{"formula": "GaAlNAs", "sg": "P3m1, no. 156", "case": "V_{As}[0] (next to 1 Al and 3 Ga), supercell of 32 atoms", "xc": "DFT-PBE", "remark": "doubtful", "DOS near E_F (about ±0.4 eV) [states/eV per atom]": 0.214}
{"formula": "InSb", "case": "As_{Sb}, 1 out of 16", "xc": "SevenNet-l3i5 (machine-learned potential)", "energy of substitution [eV]": -0.2}
{"formula": "Ge2Si", "sg": "P-1, no. 2", "xc": "DFT-r2SCAN", "unit-cell parameter a [Å]": 3.954, "unit cell dimension b [Å]": 6.836, "lattice parameter c [Å]": 10.45}
{"formula": "NbBiCl", "sg": "P3m1, no. 156", "xc": "SCAN", "DOS near E_F (about ±0.2 eV) [states/eV per atom]": 0.514, "Fermi-surface average of v_F [10⁵ m/s]": 4.683}